Computed values

compound & symmetry & system & measured & theory & remark & result \\
\hline
BaAlF5 & P212121 & - & density 4.53 g/cm³ (α, orthorhombic, powder) & r2SCAN & - & density 4.59 g/cm³; energy above competing phases -6 meV/atom; cohesive energy 5.50 eV/atom \\
(10$\bar{1}$4)-oriented rhombohedral Au$_{8}$Sn$_{3}$ surface & R$\bar{3}$c, no. 167 & - & - & r2SCAN & perhaps lowered by a distortion & surface energy 0.46 J/m2 \\
Ti4GeN3 & P63/mmc & - & - & r²SCAN, with the LDA for the positron & - & positron lifetime in the perfect crystal 129 ps \\
hexagonal Hf$_{4}$GaC$_{3}$ & P6$_{3}$/mmc, no. 194 & - & - & r2SCAN & - & density 11.84 g/cm³; energy above competing phases -2 meV/atom; cohesive energy 7.38 eV/atom; states at Fermi level 0.15 per eV per atom \\
($\bar{1}$13)-oriented triclinic Rh$_{2}$Pd$_{13}$ surface & P$\bar{1}$, no. 2 & - & - & the study of adsorption in HSE06+D4 (starting from r²SCAN's structures) & - & adsorption energy of CO by HSE06+D4 -2.18 eV \\
Ba3SrTi4O12 & I4mm & - & - & r²SCAN+rVV10, averaged at 300 K & - & mean hole mass 1.55 mₑ \\
LaSbS3 & P21/c & (001) surface & - & r2SCAN & - & surface energy 0.24 J/m2 \\
monoclinic Nb$_{6}$C$_{5}$ & - & - & - & r2SCAN & - & elongation of the equilibrium shape 1.04; flatness of the equilibrium shape 1; share of the equilibrium shape on its main form of face 67 %; mean surface energy of the equilibrium shape 1.94 J/m²; formation energy of a 5 nm particle -0.481 eV per atom; sphericity of the equilibrium shape 0.81 \\
(301)-oriented tetragonal TmAu$_{4}$ surface & I4/m, no. 87 & - & - & r2SCAN & - & work function 4.20 eV \\
monoclinic TiV$_{2}$O$_{4}$ & C2/m, no. 12 & - & - & r²SCAN+U & - & bulk modulus 157 GPa \\
defect chalcopyrite CdIn$_{2}$Se$_{4}$ & - & - & density 5.54 g/cm³ (β) & r²SCAN+rVV10 & - & density 5.45 g/cm³; energy above competing phases -25 meV/atom; cohesive energy 3.19 eV/atom \\
jacobsite (MnFe$_{2}$O$_{4}$) & - & (100) face & - & r²SCAN+U & - & surface energy 1.29 J/m2 \\
trigonal TiNb$_{2}$O$_{6}$ & P321, no. 150 & - & - & HSE06 & - & computed band gap 0.13 eV \\
MoIr2 & Pnma & (100) surface & - & r2SCAN & - & surface energy 3.15 J/m2 \\
tetragonal Ba$_{3}$V$_{2}$O$_{7}$ & I4/mmm, no. 139 & - & - & r2SCAN & - & shear modulus 63 GPa; Young's modulus 163 GPa \\
Ba2O(SO4) & C2/m & - & - & the study of doping limits (r²SCAN, against HSE06's band edges) & - & p-type doping limit above the valence-band top 0.99 eV \\
skutterudite Sn$_{3}$Ir$_{2}$S$_{3}$ & R$\bar{3}$, no. 148 & - & - & HSE06 & - & computed band gap 1.31 eV \\
Li2MnTeO6 & R3 & - & - & r²SCAN+U & - & volume 9.4 Å³/atom \\
Heusler Co$_{2}$VAl & - & - & - & r2SCAN & - & spin polarisation of the current, negative for the minority spin 100 %; lowest plasma frequency of any direction 2.73 eV; highest plasma frequency of any direction 2.73 eV; resistivity times mean free path 23.2 10⁻¹⁶ Ω m²; resistivity times mean free path, along the best axis 23.2 10⁻¹⁶ Ω m²; resistivity times mean free path, along the worst axis 23.2 10⁻¹⁶ Ω m² \\
orthorhombic LiGaS$_{2}$ & Pna2$_{1}$, no. 33 & - & - & r²SCAN+rVV10 & - & bulk modulus 49 GPa \\
ZrNi15Sb4 & P4/mmm & - & - & r2SCAN & the magnetic order is undecided & largest atomic moment 0.13 μB; magnetisation 0.04 T; size of the spin polarisation at Fermi level 15 %; lead of parallel spins over the best other order 1 meV per magnetic atom \\
AgCuCdSnSe4 & I-4 & (123) surface & - & r²SCAN+rVV10 & - & surface energy 0.55 J/m2 \\
monoclinic CaY$_{2}$Se$_{4}$ & P2/m, no. 10 & - & - & HSE06 & - & computed band gap 1.98 eV \\
CrB-type YGe & Cmcm & dilute Sn solute & - & r2SCAN & - & heat of solution of Sn -0.25 eV; heat of solution of Sn at saturation 0.23 eV; change of volume by one atom of Sn 9.5 Å³ \\
Ca2Rh3Ga5 & Ibam & (121) surface & - & r2SCAN & - & work function 3.05 eV \\
trigonal Mg$_{2}$ZnO$_{3}$ & P$\bar{3}$m1, no. 164 & V$_\text{O}^{×}$ center, at the O-rich extreme & - & r2SCAN & - & formation energy 5.71 eV \\
La7InAl7SbO24 & P1 & - & - & r²SCANh & - & formation energy -3.33 eV/atom \\
InClF2 & P42/mnm & - & - & r²SCAN+rVV10 & - & bulk modulus 45 GPa \\
(010)-oriented monoclinic Co$_{3}$Pb$_{5}$Si surface & C2/m, no. 12 & - & - & r2SCAN & - & surface energy 0.59 J/m2 \\
La12BiSb3O28 & C2/m & - & - & r²SCANh & - & formation energy -3.12 eV/atom \\
ScNi4P2 & P42/mnm & - & - & r2SCAN & - & bulk modulus 194 GPa \\
ScSbSe3 & P21/m & - & - & HSE06 & - & computed band gap 1.12 eV \\